Computed values

Task: estimate the DFT-PBEsol result for RP-phase Sr3Ti2O7 with 2 Pb_Sr per 2 f.u. (lowest arrangement found, stress-free, space group P-1) (remark: not checked against measurements).
Answer: lowest zone-centre optical mode frequency (24-atom cell, LO–TO splitting neglected) 56 cm-1 and highest optic-mode wavenumber at the Brillouin-zone centre (cell of 24 atoms, LO–TO splitting omitted) 803 cm-1

Q: What does PBEsol on r²SCAN+rVV10 geometries give for a shorted capacitor of wurtzite AlN (0001) between RuO2-ended SrRuO3(001) electrodes (8 cation planes thick, cubic perovskite SrRuO3 strained to fit the film, single domain) (remark: the same calculation in r2SCAN+rVV10 missed its lab check; an electrode reconstructed; an interface reacted; sensitive to spin; includes any change in the interface's bonding)?
A: The change in electron barrier height on polarisation reversal (pointing away from the electrode minus towards it) is 0.75 eV.

Task: estimate the ωB97M-V//ωB97X-D3(BJ) result for the gas-phase dissociation RuCpH(CO)⁺ → RuCp(CO)⁺ + H (remark: not checked against measurements).
Answer: energy change on dissociation at 0 K 2.13 eV

Task: estimate the a collision-limit estimate on ωB97M(2)//PBE0-D3(BJ) result for the gas-phase reaction SiH3(OEt) → SiH2(OEt) + H (remark: not checked against measurements).
Answer: upper-limit estimate of log10(k∞ / s⁻¹) at T = 200 °C -25.8, upper-limit estimate of log10(k∞ / s⁻¹) at T = 300 °C -18.3 and upper-limit estimate of log10(k∞ / s⁻¹) at T = 400 °C -13.0

Task: estimate the rev-vdW-DF2//r²SCAN+rVV10 result for the reaction OctPO3H2 → C8H18O3P* + H* (by O-H scission; OctPO3H2 = octylphosphonic acid) on W(110) (clean surface) (1.48 nm² cell) (remark: r2SCAN+rVV10 missed its lab check on barriers; crowded by its periodic images).
Answer: ETS − EIS, with the adsorbed state as initial state (IS) 0.21 eV and transition-state energy referenced to the reactants at infinite separation -1.93 eV

Task: estimate the r²SCAN on HSE06 geometries result for a Sn vacancy defect (VSn) in rutile tin(IV) oxide (P42/mnm, no. 136) (charge -3, spin 1/2, about C1 symmetry, nucleus: Sn with 6 O at 1.94 to 2.10 Å, 4.74 Å from the atom with the most spin) (remark: the isotropic part lacks core polarization).
Answer: ¹¹⁹Sn isotropic hyperfine parameter 22.5 MHz and anisotropic ¹¹⁹Sn hyperfine coupling constant b (A∥ = a + 2b) -1.83 MHz

Task: estimate the rev-vdW-DF2 result for the ZrSi2(021) slab with one C atom substituted at the Zr site 1.1 Å below its Si-terminated surface (axes c < a < b, C relaxes off the site) (remark: metastable, as a structure with a displaced host atom lies lower).
Answer: signed vertical distance of C above the clean slab's top atoms 0.25 angstrom, off-site displacement of C 2.33 angstrom, nearest C–Si separation 1.77 angstrom, Bader charge on C -2.03 e and largest shift in a host atom's position 0.20 angstrom

Q: What does HSE06 on r²SCAN+rVV10 geometries give for zb-Al0.67Sc0.33N:Mg,Hf with Mg on 8.33% and Hf on 8.33% of cation sites (stress-free, one quasi-random Al24Sc16Hf4Mg4N48 cell) (remark: not checked against measurements)?
A: The E − Ewz is 141.7 meV per formula unit.

Task: estimate the HISS result for a Si dangling bond (backed by three Si, a centre of the Pb family) near the interface of Si2N2O on Si(001) (0.8 Å into the Si from interface 1, total charge 0, reaction: Si• + H2O → Si-OH + H) (remark: one path at one site in one model; the bonds that change differ from those named; the released atom ends up bonded, not free; not checked against measurements).
Answer: transition-state energy relative to the isolated neutral dangling bond and gas-phase H2O 1.23 eV

Task: estimate the DFT-r2SCAN result for an O atom (bonded to 2 In, 1 Ga and 1 Zn at 1.90 to 2.37 Å) in amorphous 4:2:3 indium-gallium-zinc oxide (defect-free, quenched sample 3) (remark: such values missed their lab check; a learned potential made the glass).
Answer: electric quadrupole coupling constant C_Q of the O-17 nucleus 2.18 MHz and EFG asymmetry parameter η 0.68

Q: What does HSE06 (relaxed in HSE06) give for a-In-Ga-Zn-O (In:Ga:Zn = 1:3:6) containing an F_i defect (at a site where it rests at charge -1 as a fluoride ion, with F bonded to Zn at 2.00 Å, Zn at 2.19 Å, Zn at 2.26 Å, Fermi level at the conduction band minimum, against ½F2) (remark: a learned potential made the glass; not checked against measurements; one site in one model)?
A: The formation energy of the defect in the -1 charge state is -3.30 eV.

Q: What does DFT-r2SCAN give for a magnesium–oxygen divacancy (VMg–VO) in MgO (magnesium monoxide) (Fm-3m, no. 225) (in its lowest form at each charge) (remark: not checked against measurements)?
A: The transition level ε(−1/−2) measured from the VBM is 4.32 eV, the pressure coefficient of ε(-1/-2) − EV is 19 meV/GPa and the d[EC − ε(-1/-2)]/dP is 43 meV/GPa.

Q: What does LAK on r²SCAN geometries give for an In atom (neighbours O at 2.18, 2.21, 2.27, 2.32, 2.34 and 2.45 Å; nearest metal Zn at 3.03 Å; 4.38 Å from the defect) at an O vacancy (charge +1; the missing O was bonded to 1 In and 2 Ga; nearest metals Ga at 1.8 Å, In at 2.0 Å, Ga at 2.2 Å, Zn at 3.4 Å and In at 3.6 Å) in amorphous In-Ga-Zn oxide (In:Ga:Zn = 2:1:1) (remark: not checked against measurements; a learned potential made the glass; the isotropic part lacks core polarization; this form is never the stable one in HSE06)?
A: The isotropic hyperfine parameter a for In-115 is 104 MHz, the ¹¹⁵In hyperfine coupling tensor principal component (smallest in magnitude) is 102 MHz, the principal value of A(¹¹⁵In) with the second-largest magnitude is 103 MHz and the principal hyperfine parameter Aii of ¹¹⁵In (largest in magnitude) is 106 MHz.

Q: What does HSE06-D3//r²SCAN+rVV10 give for SF4 on the 2×1 Si(100) surface, each dimer half OH- and half H-terminated, with the OH ends all on one side of the row (coverage 0.85 per nm², reacted: split into SF2 (unbound) and 2 × F (on Si), 2 S-F bonds opened) (remark: not checked against measurements; other products may be lower)?
A: The reactive chemisorption energy, gas-phase reference (negative = exothermic) is -2.18 eV.

Task: estimate the r²SCAN+rVV10 result for Pt_6 on bare wz-ZnO(10-10) (lowest flat-lying form).
Answer: minimum Pt-Pt interatomic distance in the cluster 2.48 angstrom, minimum distance to surface O atoms 1.92 angstrom, qB(cluster) -0.22 e, total Hirshfeld spin moment of the cluster 0.0 μB and metal–support adhesion energy of the whole cluster, with the free cluster held in its adsorbed shape (positive if bound) 8.18 eV

Task: estimate the a mean-field microkinetic model on optB88-vdW//rev-vdW-DF2 (worse than guessing on published processes) result for thermal ALD of CuAl2 on Al-terminated θ-CuAl2(001) from [Cu(iPr-amd)]2, then Al(CH3)3, then H2 (doses: 10 Pa for 2 s then 100 Pa for 10 s then 100 Pa for 10 s, with 5 s purges, iPr-amd: N,N'-diisopropylacetamidinate) (remark: this model missed its lab check; the precursor already loosens a ligand as it lands; the model has no sink for the precursor's carbon, so any that stays limits growth; saturation is unsure, as dense layers rebuild the surface; the cycles deposit an excess of the co-reactant's metal, with solid AlN favoured; the co-reactant alone keeps depositing its own metal).
Answer: net growth per cycle (GPC) of Al at 400 °C 2.8 atoms/nm² and net growth per cycle (GPC) of Cu at 400 °C 0.00 atoms/nm²

Q: What does HSE06//r²SCAN+rVV10 give for the removal of one surface atom as HfF4(g) on initially bare monoclinic HfO2(-111), after replacing 5.3 O per nm² by 2 F each (1.31 nm² cell) (remark: not checked against measurements; an upper bound)?
A: The E_rem, lowest value among the sites found, any ligands sourced from the surface is 4.09 eV.

Q: What does LAK on r²SCAN geometries give for an In atom (neighbours O at 2.03, 2.13, 2.17 and 2.22 Å; H at 1.78 Å; nearest metal Zn at 3.02 Å; 1.78 Å from the defect) at an O vacancy holding two H (charge +2; as one H on metal and a hydroxyl; the missing O was bonded to 3 In; nearest metals In at 2.0 Å, In at 2.1 Å, In at 2.3 Å, Zn at 3.1 Å and In at 3.2 Å) in amorphous InGaZnO4 (a-InGaZnO4) (remark: such values missed their lab check, which had only other elements; a learned potential made the glass)?
A: The nuclear quadrupole interaction constant C_Q(¹¹⁵In) is 410 MHz and the EFG asymmetry parameter η is 0.83.

Task: estimate the transition-state theory on rev-vdW-DF2//r²SCAN+rVV10 result for the reaction MoF6 → MoF6* (between the inhibitors) at a full inhibitor layer of aniline (bound by aniline → C6H6N* + ½ H2; 4.5 per nm²) on pristine TiN(100) (1.78 nm² cell, gas at 10 Pa) (remark: not checked against measurements; from a constrained structure, not a true saddle; the adsorbed precursor is ionized, so this holds only at about one per cell; the top may be a constrained point on the way into the layer; with estimated vibrations).
Answer: log10 of the net turnover frequency in s⁻¹ at 250 °C, neglecting competing reactions -8.7, log10 of the net turnover frequency in s⁻¹ at 400 °C, neglecting competing reactions -6.6 and log10 of the net turnover frequency in s⁻¹ at 550 °C, neglecting competing reactions -6.4

Task: estimate the RPBE//r²SCAN+rVV10 result for the reaction Sn* + 4 F* + 3 SiCl4(g) → Sn vacancy + SnFCl3(g) + 3 SiFCl3(g) at a top Sn atom (originally bonded to 6 F) on SnF4 (001) (1.65 nm² cell) (remark: r2SCAN+rVV10 missed its lab check on which materials etch).
Answer: overall reaction energy per atom removed -0.98 eV

Task: estimate the harmonic transition-state theory on r²SCAN+rVV10//rev-vdW-DF2 result for the reaction Ni(iPr-dad)2* → Ni(iPr-dad)* + iPr-dad* on Ni/Si-terminated NiSi(111) (iPr-dad: 1,4-diisopropyl-1,4-diazabutadiene) (remark: the same calculation in rev-vdW-DF2 missed its lab check on barriers; the path may rise further; only an estimate, as no saddle converged).
Answer: base-10 logarithm of the forward reaction rate constant in s⁻¹ at 200 °C 8.9, base-10 logarithm of the forward reaction rate constant in s⁻¹ at 300 °C 9.5, base-10 logarithm of the forward reaction rate constant in s⁻¹ at 400 °C 9.8 and log10 of the probability of reaction per surface impingement from the gas at 300 °C 0.0

Task: estimate the r²SCAN molecular dynamics result for a primary N recoil in Si3N4 (trisilicon tetranitride) (β-Si3N4 structure, off the threefold axes, bonded to 3 Si, 182-atom cell at 0 K, kicked along [-0.03 -0.1 0.13 1], 60° from pointing at a bonded neighbour, on a line that passes 0.3 Å from the Si atom 3.4 Å ahead) (remark: not checked against measurements; from the kinematics of one head-on collision with a free atom).
Answer: lowest H ion impact energy that can deliver the threshold recoil for any residual damage 215 eV, lowest He ion impact energy that can deliver the threshold recoil for any residual damage 77.8 eV, lowest B ion impact energy that can deliver the threshold recoil for any residual damage 54.7 eV, lowest F ion impact energy that can deliver the threshold recoil for any residual damage 55.1 eV, lowest Ar ion impact energy that can deliver the threshold recoil for any residual damage 70.0 eV and lowest As ion impact energy that can deliver the threshold recoil for any residual damage 101 eV

Task: estimate the ωB97M-V//ωB97X-D3(BJ) result for the product complex of the gas-phase ligand exchange Ir(acac)(CO)2 + Zn(C2H5)2 → Ir(C2H5)(CO)2 + Zn(C2H5)(acac) (singlet; acac: acetylacetonate) (remark: not checked against measurements).
Answer: enthalpy relative to the separated reactants at 298 K -49.1 kJ mol⁻¹

Task: estimate the HSE06 ΔSCF on r²SCAN+rVV10 geometries result for a surface O atom (bonded to 2 Si, and to Zr of the adsorbate; 1.3 Å below the adsorbate-free surface's top heavy atom) beside intact adsorbed ZrBr4 on (101)-oriented α-cristobalite SiO2 with a single-silanol surface concentration of 4.9 × 10¹⁴ cm⁻² (coverage 0.61 per nm²) (remark: its lab check passed, but had no case like this).
Answer: O 1s binding energy (referenced to the vacuum level of the adsorbate-free surface, calibrated to one measured line) 538.83 eV and oxygen 1s core-electron binding energy shift (ΔCEBE) from the same level in the substrate 0.88 eV